{"compound": "a-SiO2 slab with 4.1 surface OH per nm²", "system": "reaction O-H* + MoOCl4 → O-MoOCl3* + HCl at a full inhibitor layer of butylphosphonic acid (bound by BuPO3H2 + OH* → PC4H10O3* + H2O; 3.4 per nm²), less one molecule per cell,, A = 1.45 nm², P = 10 Pa", "method": "transition-state theory on HSE06-D3(BJ)//r2SCAN+rVV10", "remark": "not checked against measurements; one patch of a glass that a learned potential made; the slab has a lower form; with estimated vibrations", "log10(k/s⁻¹) from the adsorbed state at 400 °C": -3.9}